- HfPdSi (Pnma), As substituting for Si, 1 in 8: GAM energy of substitution 1.29 eV
- MgCd3SeSTe2 (#8): LDA (remark: doubtful: it includes the strain energy of another functional's geometry) formation energy -0.62 eV per atom
- fluorite-type PtAl2 (Fm-3m), In substituting for Pt, 1 in 16: LDA D(E) averaged from about 0.4 eV below to about 0.4 eV above E_F 0.367 states/eV per atom
- Pt6Cu5Sb, (001)-oriented film, ~12 Å thick, indexed on the ordered crystal's axes, outermost Cu replaced by Ni: r²SCAN magnetization M 0.19 Bohr magnetons per atom
- HoRu2Si2 (#139): HSE03 D(E) averaged from about 0.2 eV below to about 0.2 eV above E_F 0.393 states/eV per atom, DOS spin polarization near E_F -3.91 %, highest spin moment of any atom 4.051 Bohr magnetons; vs expt.: ordered moment 9.25 μB (for Ho)
- Sc2Mn3Zn4 (#69): LDA D(E) averaged from about 0.4 eV below to about 0.4 eV above E_F 0.747 states/eV per atom
- Nb2Se3 (P3m1), sheet, 1 layer: HSE06+D3(BJ) (remark: doubtful: it includes the strain energy of another functional's geometry) formation energy -0.86 eV per atom
- ordered MgIn0.8Al0.2 (#123), (110) surface plane, film 8.9 angstroms in thickness: HSE06 calculated electronic band gap 0.00 eV
- HfTa3Si2 (#42), (110) surface plane, film 8.8 angstroms in thickness: GGA-PBEsol WF 3.97 eV
- TaCoAl2 (#123), (110) surface plane, film 12.0 angstroms in thickness: r²SCAN D(E) averaged from about 0.2 eV below to about 0.2 eV above E_F 0.341 states/eV per atom, DOS spin polarization near E_F 17.08 %, highest spin moment of any atom 1.292 Bohr magnetons
- SrS3, (100) film, about 13 Å thick, with Te for the outermost S: HSE06 electron affinity χ 3.62 eV
- CsUO3Br (P21/m): HLE17 (remark: doubtful) direction-averaged hole mass m_h (harmonic mean) 2.585 m_0
- MgZrRh (#62): GGA-PBEsol lowest zone-center optical phonon frequency (negative if imaginary) 68.00 1/cm
- NaIrS2 (#166): HSE06 calculated widest gap in the density of states around E_F 2.152 eV, calculated energy gap between occupied and unoccupied states 2.152 eV
- CaRu2BSn2 (P4/mmm): HSE06 atomic volume 18.2 Å³/atom
- Pd5Cu4 (#139), (101) surface plane, film 6.7 angstroms in thickness: PET-OMat-S (machine-learned potential) surface formation energy 1.52 J/m²